With DFT (PBEsol), we obtain for the (11-20) surface plane of GaAlNP (space group P3m1) (7.0-Å-thick slab) an electron affinity of 4.0 eV.

Calculations on a sheet of SbAsO4 with DFT (PBEsol) yield an electron affinity of 3.2 eV.